Simulation summary

PBEsol ΔSCF on r2SCAN+rVV10 geometries run on clean Al(111), surface Al atom (bonded to 9 Al, and to Si of the adsorbate; 0.1 Å above the adsorbate-free surface's top heavy atom; one of 2 alike) beside the adsorbed product of the step SiH3* → SiH2* + H* (earlier: SiH4 dissociates at its bond to H), θ = 0.91 nm⁻² (remark: its lab check passed, but had no case like this; the product may have lower forms) finished: core-level Al 2p3/2 binding energy (from the Fermi level, calibrated to one measured line) = 72.60 eV, core-level Al 2p3/2 binding-energy shift (relative to the substrate's own line) = -0.05 eV